Computed values

Within HSE06, interstitial C near the interface of SiO2 on the polar faces of 4H-SiC (0.7 Å into the 4H-SiC from interface 2, the C face, (000-1), of 4H-SiC against SiO2, bonded to 1 C + 3 Si at charge +2, bonded to 1 C + 1 H + 2 Si at charge -2) (remark: one site in one model; shallow levels aren't counted; the defect moves or rebonds away from this site; its depth differs with its charge) is found to have a favored charge state with the Fermi energy at the 4H-SiC VBM of 2 e and a stable charge state for EF at the 4H-SiC conduction band minimum of -1 e. Within r²SCAN, a C dangling bond (backed by three Si) with added F near the interface of Al2O3 on 4H-SiC(0001) (1.0 Å into the 4H-SiC from interface 2, the C face, (000-1), of 4H-SiC against Al2O3) (remark: one site in one model; shallow levels aren't counted; a lower structure may be missing; the passivant doesn't stay bonded at the defect; the defect moves or rebonds away from this site) is found to have a favored charge state with the Fermi energy at the 4H-SiC VBM of 0.00 e and a stable charge state for EF at the 4H-SiC conduction band minimum of -2 e.